At the r2SCAN level, Si-doped Rh Σ5 (310)[001] symmetric tilt grain boundary (fcc) (optimal segregation site, A = 0.91 nm² per solute atom) shows a shortest Si-Rh distance from the solute of 2.37 Å, a Bader charge of the Si solute of 0.88 e and a Voronoi volume of the Si solute of 13.3 Å³.